Simulation summary

HSE06 run on CsHS3 (P21) finished: computed min. direct gap = 3.09 eV, computed band gap with SOC = 2.80 eV